| compound | case | functional | remark | C 1s XPS peak position on a Fermi-referenced binding-energy scale calibrated with one measured line [eV] |
|---|---|---|---|---|
| Ru(0001) with a quarter monolayer of atomic oxygen adsorbed at hcp hollows in a (2×2) arrangement | C atom (in C3H9Si; bonded to 3 H and Si; one of 3 alike) of the adsorbed product of the step SiMe3(NMe2) → SiMe3* + NMe2*, adsorbate coverage of 0.99 per nm² | r2SCAN ΔSCF on r2SCAN+rVV10 geometries | its lab check passed, but had no case like this; the product may have lower forms; the hole is probably overscreened in this small cell | 284.13 |